Computed values

With r2SCAN, we obtain for amorphous Si$_{0.54}$B$_{0.31}$P$_{0.15}$O$_{1.92}$ (remark: a learned potential made the glass) an ε(0) of 3.84.
With r2SCAN with HSE06's shift, we obtain for amorphous Si$_{0.37}$Se$_{0.63}$ (remark: a learned potential made the glass; this method failed a lab check: Tauc gap, between like materials) a calculated E$_{Tauc}$ of 2.41 eV.
Calculations on amorphous Si$_{0.06}$Sb$_{0.18}$Se$_{0.76}$ with r2SCAN with HSE06's shift (remark: a learned potential made the glass) yield an index of refraction at 1550 nm of 3.043.
Calculations on amorphous Si83Y17 oxynitride with 63% N with r2SCAN+rVV10 (remark: a learned potential made the glass) yield a mass density (ρ) of 3.320 g/cm³, a modulus of elasticity of 169 GPa, a mean number of nearest neighbours around a cation of 4.41, a mean bond length ⟨d⟩ of 1.882 Å and a formation energy per atom of -1.88 eV/atom.
With r2SCAN, we obtain for amorphous Si–Te (30 at.% Si and 70 at.% Te) (remark: a learned potential made the glass) an ε(0) of 10.3.
With r2SCAN+rVV10, we obtain for amorphous Ge$_{0.14}$Te$_{0.38}$Se$_{0.48}$ (remark: a learned potential made the glass) a mass density (ρ) of 4.880 g/cm³, a modulus of elasticity of 17.0 GPa, a mean coordination number of 2.37, a mean bond length ⟨d⟩ of 2.537 Å and a formation energy per atom of -0.0252 eV/atom.
Calculations on amorphous Ge18Se50Te32 with r2SCAN+rVV10 (remark: a learned potential made the glass) yield a mass density (ρ) of 4.736 g/cm³, a modulus of elasticity of 16.4 GPa, a mean coordination number of 2.43, a mean bond length ⟨d⟩ of 2.506 Å and a formation energy per atom of -0.0584 eV/atom.
With r2SCAN with HSE06's shift, we obtain for amorphous Ge$_{0.36}$As$_{0.06}$Se$_{0.49}$S$_{0.09}$ (remark: a learned potential made the glass) an index of refraction at 1550 nm of 2.726.
With r2SCAN with HSE06's shift, we obtain for amorphous Si$_{0.1}$Sb$_{0.5}$P$_{0.08}$Te$_{0.32}$ (remark: a learned potential made the glass; this method failed a lab check: Tauc gap, between like materials) a calculated E$_{Tauc}$ of 0.503 eV.
With r2SCAN, we obtain for amorphous hafnium silicon oxynitride (Si/(Hf+Si) = 0.4, N/(N+O) = 0.5) (remark: a learned potential made the glass) an ε(0) of 16.0.
With r2SCAN+D3, we obtain for amorphous Ge$_{0.115}$As$_{0.24}$Sb$_{0.13}$Te$_{0.515}$ (remark: a learned potential made the glass) a formation energy per atom of 0.0666 eV/atom.
With a learned potential, we obtain for amorphous Ge$_{0.19}$As$_{0.31}$Se$_{0.5}$ a mass density (ρ) of 4.239 g/cm³, an atomic number density ρ$_0$ of 33.36 atoms/nm³ and a mean coordination number of 2.703.
With r2SCAN with HSE06's shift, we obtain for amorphous Ge35Se65 (remark: a learned potential made the glass) an index of refraction at 1550 nm of 2.540.
Calculations on amorphous Ti$_{0.85}$W$_{0.08}$Zr$_{0.07}$O$_{2.08}$ with r2SCAN+rVV10 (remark: a learned potential made the glass) yield a mass density (ρ) of 4.377 g/cm³, a modulus of elasticity of 112 GPa, a mean number of nearest neighbours around a cation of 5.62, a mean bond length ⟨d⟩ of 1.942 Å and a formation energy per atom of -3.20 eV/atom.
Calculations on amorphous zirconium barium oxynitride (Ba/(Zr+Ba) = 0.15, N/(N+O) = 0.2) with r2SCAN with HSE06's shift (remark: a learned potential made the glass) yield a calculated E$_{Tauc}$ of 3.67 eV and an index of refraction at 633 nm of 2.288.
With r2SCAN with HSE06's shift, we obtain for amorphous Si$_{0.56}$Al$_{0.38}$Ca$_{0.06}$O$_{1.75}$ (remark: a learned potential made the glass) a calculated E$_{Tauc}$ of 6.67 eV and an index of refraction at 633 nm of 1.531.